When SnCdCs₂Br₆ [Fm3̄m] is calculated with BEEF-vdW, the heat of formation is -1.4 eV per atom. When GaAu₂Mn [Fm3̄m] is calculated with r2SCAN+rVV10, the heat of formation is -0.2 eV per atom.